First-principles data

With HSE, we obtain for a single H trapped at an O vacancy in amorphous In–Ga–O with an In:Ga cation ratio of 1:5 (average over 10 sites with 3 Ga around the site) (remark: a learned potential made the glass; not checked against measurements) a lowest activation energy for one-step transfer of H from metal to oxygen forming OH, charge +1 of 1.28 eV.
With HSE, we obtain for an interstitial N2 molecule in amorphous In-Ga-Zn oxide (In:Ga:Zn = 3:1:1) (mean over sites beside voids) (remark: a learned potential made the glass; not checked against measurements; a lower hop is often missed; one hop doesn't show how mobile it is) a lowest single-hop migration barrier of N2 in charge state 0 of 2.27 eV.
Calculations on an O vacancy holding one H in amorphous In-Si oxide (In:Si = 14:1) (mean over sites) with r²SCAN (remark: a learned potential made the glass; not checked against measurements; in r2SCAN it would probably ionise first at some sites) yield a lowest activation energy for one-step transfer of H from metal to oxygen forming OH, charge +1 of 1.05 eV and a lowest Em for one H jump from metal to metal, charge +1 of 1.56 eV.
Calculations on F on O's site in amorphous Ga-Zn oxide (Ga:Zn = 1:2) (mean over sites) with HSE06 (relaxed in HSE06) (remark: a learned potential made the glass; not checked against measurements; a lower hop is often missed; one hop doesn't show how mobile it is; the sites that gave a value needn't be typical) yield a lowest single-hop migration barrier of F, charge +1 of 1.74 eV.
With HISS, we obtain for a-In-Ga-Zn-O (In:Ga:Zn = 1:3:2) containing an O_i defect (per-site values, averaged) (remark: a learned potential made the glass; not checked against measurements; it may sooner change its charge at most sites; a lower hop is often missed) a lowest single-hop barrier (charge 0, the O-O bond passes to another pair of O) of 1.79 eV.
With DD-PBE0, we obtain for an interstitial N2 molecule in amorphous InGaZnO4 (cooled at 3 K/ps) (mean over sites beside voids) (remark: a learned potential made the glass; not checked against measurements; a lower hop is often missed; one hop doesn't show how mobile it is) a lowest single-hop migration barrier of N2 in charge state 0 of 1.72 eV.
With HSE, we obtain for a-In-Ga-Zn-O (In:Ga:Zn = 2:1:3) containing an H_i defect (average, 3 sites, each with 1 In + 1 Zn around it) (remark: a learned potential made the glass; not checked against measurements; in r2SCAN it would probably ionise first at some sites; a larger cell would probably lower r2SCAN's barrier at most sites) a lowest activation energy for one-step transfer of H from metal to oxygen forming OH, charge -1 of 0.95 eV.
Calculations on amorphous indium gallium oxide (In:Ga = 2:1 in atomic ratio) with interstitial fluorine (mean over 6 sites with 2 In + 1 Ga around the defect's anion) with HSE (remark: a learned potential made the glass; not checked against measurements; a lower hop is often missed; one hop doesn't show how mobile it is) yield a lowest single-hop migration barrier of F, charge -1 of 1.33 eV.
Calculations on F on O's site in amorphous In-Ga-Zn oxide (In:Ga:Zn = 1:3:6) (mean over 4 sites with 1 Ga + 2 Zn around the defect's anion) with HSE (remark: a learned potential made the glass; not checked against measurements; a lower hop is often missed; one hop doesn't show how mobile it is) yield a lowest single-hop migration barrier of F, charge +1 of 1.48 eV.